Calculated properties

## nisbite (NiSb2), (010) surface plane, 9.6-Å-thick slab
DFT-PBE results
vacuum work function: 4.5 eV

## reidite (ZrSiO4)
DFT-PBEsol results
computed direct band gap: 4.354 eV

## hexagonal BeNaSb in #194, (0001) biaxial strain, ε∥ = -1.6%
hybrid DFT (HSE06) results
computed widest band gap in the vicinity of the Fermi level: 1.425 eV
computed HOMO-LUMO energy gap ΔEHL: 1.425 eV

## CdScInO4 in R3m, neutral In vacancy, 28-atom cell, from the pure elements
DFT-PBE results
defect formation energy: 8.1 eV

## orthorhombic ZnMgF4(100) in #65, 13.4-Å-thick slab
DFT-PBE results
⟨dNN⟩: 1.998 Å
slab thickness between the outermost nuclei: 12.73 Å
shortest interatomic contact: 1.916 Å

## tetragonal Mg2SO in #123
PBE+D3(BJ) results
cell volume per atom: 14 A^3/atom

## tetragonal HgK2O2 in #139
revPBE+D3(BJ) results
computed direct band gap: 2.397 eV

## InGaAlN3 in P21, (001) surface, 9.8 Å film
DFT (r2SCAN) results
computed direct band gap: 2.047 eV

## rhombohedral AlGaN2(11-20) in #160, 4.7-Å-thick slab
DFT-PBEsol results
⟨dNN⟩: 1.836 Å
slab thickness between the outermost nuclei: 3.268 Å
shortest interatomic contact: 1.797 Å

## trigonal Si6C5Ge in #157, neutral silicon vacancy defect (site 3 of 3), 36-atom cell, μi = μi(pure element)
DFT (r2SCAN) results
defect formation energy: 3.1 eV

## orthorhombic AlInN2(010) in #33, 16.6-Å-thick slab
DFT-PBEsol results
⟨dNN⟩: 1.933 Å
slab thickness between the outermost nuclei: 15.23 Å
shortest interatomic contact: 1.790 Å

## rocksalt KF(001), 5.3-Å-thick slab
DFT-PBEsol results
computed direct band gap: 5.173 eV
experiment: bulk KF (rocksalt, Fm-3m): band gap 10.9 eV (80 K, direct, Γ15(3/2)-Γ1 interband threshold, optical absorption)